First-principles data

* AsI3Pb3 (P21/m): r2SCAN+rVV10 G-modulus 13 GPa, Young's modulus E 33 GPa
* CoGa2O4 (Fd-3m): hybrid DFT (HSE06) computed lowest direct bandgap 3.74 eV
* NiP2Th2 (P63/mmc): DFT (r2SCAN) compression modulus 136 GPa
* AlFeGa (Pmmm): DFT (r2SCAN) compression modulus 110 GPa